crystal & system & method & remark & unrelaxed trap level (-1 → 0, initial-state geometry) above the valence band top of amorphous Al$_2$O$_3$ [eV] & structural relaxation energy after vertical charging, q = -1 to q = 0 [eV] & ΔQ (0/-1) [amu^½ Å] \\
\hline
Si on Al's site near the interface of amorphous Al2O3 on amorphous SiO2 & 1.0 Å into the amorphous Al2O3 from interface 2, at a site bonded to 4 O & HSE & one site in one model; a metastable level; the glass itself may hold the carrier; this method missed its lab check & 3.17 & 1.94 & 3.0 \\